Computed values

formula  symmetry  theory  result
K3VO4  I-42m  hybrid DFT (HSE06)  calculated minimum direct energy gap 5.26 eV
Ti₂SnO₆  P3̄1m  hybrid DFT (HSE06)  calculated minimum direct energy gap 4.03 eV; calculated band gap in the presence of spin-orbit coupling 3.53 eV; density 5.37 g/cm3; ΔE vs. competing phases 61 meV per atom